Computed values

B2GP-PLYP-D3(BJ)//ωB97X-D3(BJ) predicts that the gas-phase ion-pair formation e⁻ + CoCp(CO)(N2) → CoCp(CO)⁻ + N2⁺ + e⁻ (remark: not checked against measurements; the double hybrid and the other functionals disagree; a ground state's spin is unsure) has a thermodynamic threshold (T = 0 K) of 16.30 eV.
CCSD(T)//ωB97X-D3(BJ) predicts that the gas-phase dissociative electron attachment e⁻ + dmap → (CH3)2NCH2CHCH3⁻ + O (parent molecule: 1-dimethylamino-2-propoxyl radical) (remark: not checked against measurements) has a thermodynamic threshold (T = 0 K) of 3.84 eV.
ωB97M-V//ωB97X-D3(BJ) gives the gas-phase dissociative electron attachment e⁻ + CHF2CHF2 → CHF2⁻ + CHF2 (parent molecule: 1,1,2,2-tetrafluoroethane) (remark: not checked against measurements) a thermodynamic threshold (T = 0 K) of 3.27 eV.
CCSD(T)//ωB97X-D3(BJ) predicts that the gas-phase ion-pair formation e⁻ + BeMe → Be⁺ + CH3⁻ + e⁻ (remark: not checked against measurements) has a thermodynamic threshold (T = 0 K) of 11.31 eV.
PBE0-D3(BJ)//ωB97X-D3(BJ) predicts that the gas-phase ion-pair formation e⁻ + HNsBu2 → NsBu2⁺ (rearranged) + H⁻ + e⁻ (parent molecule: di-sec-butylamine) (remark: not checked against measurements) has a thermodynamic threshold (T = 0 K) of 7.70 eV.
CCSD(T)//ωB97X-D3(BJ) predicts that Cl⁻ formation from gaseous YCl3(C2H4) by electron-induced ion-pair dissociation, leaving YCl2(C2H4)⁺ (remark: not checked against measurements) has a thermodynamic threshold (T = 0 K) of 7.92 eV.
r²SCAN-D4//ωB97X-D3(BJ) predicts that gas-phase negative ion formation via e⁻ + PO2F → POF⁻ + O (remark: not checked against measurements) has a thermodynamic threshold (T = 0 K) of 3.98 eV.
r²SCAN-D4//ωB97X-D3(BJ) gives the gas-phase dissociative ionization e⁻ + HNEtMe → C2H5 + NHMe⁺ (rearranged) + 2 e⁻ (parent molecule: ethylmethylamine) a thermodynamic threshold (T = 0 K) of 9.25 eV.
r²SCAN-D4//ωB97X-D3(BJ) gives the gas-phase dissociative electron attachment e⁻ + Mo(NMe2)3 → Mo(NMe2)2 + NMe2⁻ (remark: not checked against measurements) a thermodynamic threshold (T = 0 K) of 2.56 eV.
B2GP-PLYP-D3(BJ)//ωB97X-D3(BJ) gives the gas-phase dissociative electron attachment e⁻ + MoCl3(NCMe) → MoCl3⁻ + MeCN (NCMe: acetonitrile) (remark: not checked against measurements) a thermodynamic threshold (T = 0 K) of -1.58 eV.
ωB97M-V//ωB97X-D3(BJ) predicts that the Sn(NH2)3⁺ + NH2⁻ channel in the electron-impact ion-pair dissociation of gas-phase Sn(NH2)4 (remark: not checked against measurements; a structure keeps a stray imaginary mode) has a thermodynamic threshold (T = 0 K) of 9.03 eV.
ωB97M-V//ωB97X-D3(BJ) gives electron-impact cracking of InH2Br gas to InHBr⁺ + H + 2e⁻ (remark: not checked against measurements) a thermodynamic threshold (T = 0 K) of 10.17 eV.
PBE0-D3(BJ)//ωB97X-D3(BJ) gives the gas-phase dissociative electron attachment e⁻ + IrCp(CO)(NCMe) → IrCp(NCMe)⁻ + CO (NCMe: acetonitrile) (remark: not checked against measurements) a thermodynamic threshold (T = 0 K) of 2.07 eV.
PBE0-D3(BJ)//ωB97X-D3(BJ) gives the gas-phase dissociative electron attachment e⁻ + InH3(NHMe2) → InH2(NHMe2) + H⁻ (remark: not checked against measurements) a thermodynamic threshold (T = 0 K) of 2.46 eV.
B2GP-PLYP-D3(BJ)//ωB97X-D3(BJ) gives the gas-phase dissociative electron attachment e⁻ + RhCp(CO)(NMe3) → RhCp(CO)⁻ + NMe3 (remark: not checked against measurements) a thermodynamic threshold (T = 0 K) of -0.04 eV.
B2GP-PLYP-D3(BJ)//ωB97X-D3(BJ) predicts that the SiF(OSiH3) + F⁻ channel of DEA to gaseous SiF2(OSiH3) (remark: not checked against measurements) has a thermodynamic threshold (T = 0 K) of 1.22 eV.